Simulation summary

PBEsol ΔSCF on r2SCAN+rVV10 geometries predicts that a surface O atom (bonded to H and In, and to Hf of the adsorbate; 0.8 Å above the adsorbate-free surface's top heavy atom) beside the adsorbed product of the step O-H* + HfCl4 → O-HfCl3* + HCl on hydroxylated (111) surface of bixbyite-type In2O3 with a bridging OH coverage of 3.4 nm⁻² (coverage 0.56 × 10¹⁴ cm⁻²) (remark: its lab check passed, but had no case like this; the product may have lower forms) has an O 1s core-electron binding energy (CEBE) from the adsorbate-free substrate's vacuum level on a scale anchored to one measured line of 536.02 eV and a binding energy offset of the oxygen 1s photoemission peak from the substrate's own peak of 1.97 eV. transition-state theory on rev-vdW-DF2//r2SCAN+rVV10 gives the etch step (*Si)2SiCl2 → the surface without it + SiCl2(g) (SiCl2 leaving; once the site has reacted with 1 HCl) on Si(111), with one Cl on each top Si atom (1.15 nm² cell) (remark: r2SCAN+rVV10 missed its lab check on barriers; includes the strain of a crowded layer; the products lie above the transition state) a log10 k for crossing the barrier at 25 °C (k in s⁻¹) of -13.1, a log10 k for crossing the barrier at 250 °C (k in s⁻¹) of -1.2 and a log10 k for crossing the barrier at 600 °C (k in s⁻¹) of 5.2.